Simulation summary

| crystal | case | method | remark | quadrupole coupling C_Q of ¹⁷O [MHz] |
|---|---|---|---|---|
| amorphous form of InGaZnO4 | O atom (bonded to 1 In, 2 Ga and 1 Zn; 3.41 Å from the defect) at interstitial H (charge -1; as a hydroxyl; nearest metals Zn at 2.5 Å, Zn at 2.5 Å, Ga at 2.7 Å, In at 2.9 Å and Ga at 3.0 Å) | LAK on r²SCAN geometries | such values missed their lab check; a learned potential made the glass; it may ionize in a larger cell; metals trap two of the electrons, and in HSE06 such forms are almost never as stable as charge +1 | -3.00 |